{"formula": "Au5 Bi2 Ga2 Pd1", "sg": "P3m1", "xc": "LDA", "N(E) within ~0.2 eV of E_F [states/eV per atom]": 0.350}
{"formula": "Co2 Cu1 Zr3", "sg": "Cmmm", "xc": "PBEsol", "N(E) within ~0.2 eV of E_F [states/eV per atom]": 0.968}
{"formula": "Cd2 Ga3 Zn3", "sg": "R32", "case": "(0001) biaxial strain, ε = +2%", "xc": "r²SCAN+D3(BJ)", "remark": "doubtful", "N(E) within ~0.2 eV of E_F [states/eV per atom]": 0.333}
{"formula": "Nb5 Pb1", "sg": "Cmmm", "xc": "PBEsol", "N(E) within ~0.2 eV of E_F [states/eV per atom]": 0.843, "G_H [GPa]": 54.08, "Young's modulus (Voigt–Reuss–Hill average) [GPa]": 146.7, "ν_H": 0.356, "isotropic aggregate V_P [km/s]": 4.886, "shear sound speed (polycrystalline) [km/s]": 2.312}
{"formula": "C1 Ge1 Pb2", "sg": "R3m", "case": "uniaxially strained by -0.75% along [0001]", "xc": "r²SCAN+rVV10", "N(E) within ~0.2 eV of E_F [states/eV per atom]": 0.214, "average Fermi velocity [10⁵ m/s]": 5.772}
{"formula": "Ta2 W5", "sg": "R-3m", "xc": "OFR2", "N(E) within ~0.2 eV of E_F [states/eV per atom]": 0.374}
{"formula": "Au3 Ca2 P1", "sg": "R-3m", "xc": "HSE06", "N(E) within ~0.2 eV of E_F [states/eV per atom]": 0.364}
{"formula": "Ga5N2As2Sb", "sg": "Cm", "xc": "r2SCAN", "N(E) within ~0.2 eV of E_F [states/eV per atom]": 0.086}
{"formula": "Ba2In5Al3", "sg": "P-4m2", "xc": "r2SCAN", "remark": "doubtful", "N(E) within ~0.2 eV of E_F [states/eV per atom]": 0.268}
{"formula": "Hf1 Mo1 S6 Ta1", "sg": "R3", "xc": "r2SCAN", "N(E) within ~0.2 eV of E_F [states/eV per atom]": 0.129, "spin polarisation of the electronic states near the Fermi level [%]": 38.52, "maximum spin magnetic moment on a single atom [μ_B]": 2.141}
{"formula": "As1 Ba1 Cd1 Na1", "sg": "P4/nmm", "xc": "HSE06", "N(E) within ~0.2 eV of E_F [states/eV per atom]": 0.437}
{"formula": "Cl3 O1 W1", "sg": "C2/m", "xc": "rev-vdW-DF2", "remark": "doubtful: the average over energy may be far from the value at the Fermi level itself, and can even change the other way", "N(E) within ~0.2 eV of E_F [states/eV per atom]": 0.962}
{"formula": "P5 Ti1 Y4", "sg": "I4/m", "xc": "r2SCAN", "N(E) within ~0.2 eV of E_F [states/eV per atom]": 0.281}
{"formula": "ordered Sr0.5Ca0.5CdO2", "sg": "I4/mmm", "case": "with the lattice vectors of SrCaCu2O4", "xc": "TASK", "N(E) within ~0.2 eV of E_F [states/eV per atom]": 0.103}
{"formula": "MgHg2S3", "sg": "P-3m1", "xc": "PBEsol+D3(BJ)", "remark": "doubtful: the average over energy may be far from the value at the Fermi level itself, and can even change the other way", "N(E) within ~0.2 eV of E_F [states/eV per atom]": 0.331}
{"formula": "Zr6Ge2N", "sg": "P-31m", "xc": "optB88-vdW", "N(E) within ~0.2 eV of E_F [states/eV per atom]": 0.826}
{"formula": "rock-salt CdO", "xc": "WC", "N(E) within ~0.2 eV of E_F [states/eV per atom]": 0.236, "average Fermi velocity [10⁵ m/s]": 2.339}
{"formula": "Pt2 Sn3", "sg": "P6_3/mmc", "xc": "MS-PBEl", "N(E) within ~0.2 eV of E_F [states/eV per atom]": 0.326}
{"formula": "Cr1 Te4 V2", "sg": "C2/m", "xc": "AM05", "N(E) within ~0.2 eV of E_F [states/eV per atom]": 0.685, "spin polarisation of the electronic states near the Fermi level [%]": 12.41, "maximum spin magnetic moment on a single atom [μ_B]": 3.145}
{"formula": "Ge3 Hg4 Sr1", "sg": "P4/mmm", "xc": "MS-PBEl", "N(E) within ~0.2 eV of E_F [states/eV per atom]": 0.290}
{"formula": "Pt8 Ta1 V1", "sg": "Cmmm", "xc": "r2SCAN", "remark": "doubtful: the k-mesh, or the interpolation on it, may be too coarse", "N(E) within ~0.2 eV of E_F [states/eV per atom]": 1.067}
{"formula": "Hf3Zr3RuBi2", "sg": "P-62m", "xc": "r2SCAN", "N(E) within ~0.2 eV of E_F [states/eV per atom]": 0.872}
{"formula": "Fe7Ni", "sg": "Cmmm", "case": "+3.6% biaxial strain in the (001) plane", "xc": "WC", "N(E) within ~0.2 eV of E_F [states/eV per atom]": 1.015, "spin polarisation of the electronic states near the Fermi level [%]": 12.74, "maximum spin magnetic moment on a single atom [μ_B]": 2.458}
{"formula": "CuAl2-type Mo2B", "case": "uniaxially strained by -0.5% along [001]", "xc": "r2SCAN", "N(E) within ~0.2 eV of E_F [states/eV per atom]": 0.653, "strain energy E_s [meV atom⁻¹]": 0.359, "tension-positive uniaxial stress [GPa]": -1.844}
{"formula": "Cr1 Nb6", "sg": "C2/m", "xc": "r2SCAN", "N(E) within ~0.2 eV of E_F [states/eV per atom]": 1.203}
{"formula": "Mn1 Ni4", "sg": "I4/m", "xc": "LDA", "N(E) within ~0.2 eV of E_F [states/eV per atom]": 1.689, "spin polarisation of the electronic states near the Fermi level [%]": 25.06, "maximum spin magnetic moment on a single atom [μ_B]": 1.411, "expt.": "Ni0.8Mn0.2 (alloy): ordered moment 0.98 μB (for Mn, 96 K, in 20 kOe field, neutron diffuse scattering)"}
{"formula": "ordered NbSSe0.5Te0.5", "case": "2D form", "xc": "TASK", "N(E) within ~0.2 eV of E_F [states/eV per atom]": 0.604}
{"formula": "Ni4 Pd5", "sg": "Immm", "case": "under uniaxial strain of +2% in the [100] direction, other dimensions fixed", "xc": "PBEsol", "N(E) within ~0.2 eV of E_F [states/eV per atom]": 1.623, "spin polarisation of the electronic states near the Fermi level [%]": -75.27, "maximum spin magnetic moment on a single atom [μ_B]": 0.810, "strain energy E_s [meV atom⁻¹]": 4.663, "tension-positive uniaxial stress [GPa]": 5.669}
{"formula": "Cu1 Ga1 Zr1", "sg": "P6_3/mmc", "xc": "OFR2", "N(E) within ~0.2 eV of E_F [states/eV per atom]": 0.764}
{"formula": "La1 Pd1 Si2", "sg": "Cmcm", "case": "+2.25% (001) biaxial strain, out-of-plane dimension fixed", "xc": "r²SCAN+SOC", "N(E) within ~0.2 eV of E_F [states/eV per atom]": 0.394}
{"formula": "Sc1 Si4 Ti1 Zr4", "sg": "P4/m", "xc": "HISS+SOC", "N(E) within ~0.2 eV of E_F [states/eV per atom]": 0.555}
{"formula": "Bi1 Sb1 Sc2 Ti2", "sg": "I4mm", "xc": "LDA", "N(E) within ~0.2 eV of E_F [states/eV per atom]": 1.200}